Calculated properties

r2SCAN+rVV10 gives Li4TeI2 (R-3m) a frequency of the softest optical mode at the Brillouin-zone center of 37 cm-1 and a highest optical phonon frequency for q → 0 including the nonanalytic term of 353 cm-1.
r2SCAN+rVV10 gives monoclinic Se4 Si1 Sr2 (P21) a frequency of the softest optical mode at the Brillouin-zone center of 51 cm-1 and a highest optical phonon frequency for q → 0 including the nonanalytic term of 456 cm-1.